HSE06 on r2SCAN geometries predicts that interstitial Zr at the Lomer edge dislocation in Si (Fd-3m) (Burgers vector 1/2⟨110⟩, line along ⟨110⟩, glide plane (001), core structure: 5/7 ring, one defect per 15.4 Å of line) (remark: not checked against measurements; the crystal between the cell's cores is strongly sheared) has a most stable charge state (at the core, Fermi level at mid-gap) of 0.00 e, a most stable charge state (in the bulk, Fermi level at mid-gap) of 1 e, a transition level above the bulk valence band (+1/0, at the core) of 0.34 eV, a transition level above the bulk valence band (+3/+2, in the bulk) of 0.01 eV, a transition level above the bulk valence band (+2/+1, in the bulk) of 0.16 eV and a transition level above the bulk valence band (+1/0, in the bulk) of 0.95 eV.

HSE06 on r2SCAN geometries predicts that arsenic replacing silicon at the carbon core of the Lomer edge dislocation in SiC (F-43m, #216) (Burgers vector 1/2⟨110⟩, line along ⟨110⟩, glide plane (001), core structure: 5/7 ring, one defect per 12.3 Å of line) (remark: not checked against measurements; the crystal between the cell's cores is strongly sheared) has a most stable charge state (at the core, Fermi level at mid-gap) of 1 e and a most stable charge state (in the bulk, Fermi level at mid-gap) of 1 e.